DFT results

r2SCAN meta-GGA run on BaCaNi (P2_1/m), (010)-oriented surface, 8.3 Å slab finished: theoretical energy band gap = 0.00 eV
HSE06 hybrid DFT run on Ga4NP2As (Cm), (010) surface, 7.4 Å film finished: theoretical energy band gap = 2.30 eV